Within HISS, an O vacancy with added F near the interface of nitrided SiO2 on the polar faces of 4H-SiC (0.9 Å into the amorphous SiO2 from interface 1, the Si face, (0001), of 4H-SiC against nitrided SiO2) (remark: one site in one model; the same calculation in HSE06 missed its lab check) is found to have an Et − Ev (+1/0), 4H-SiC of 2.67 eV and an Et − Ev (0/-1), 4H-SiC of 3.32 eV.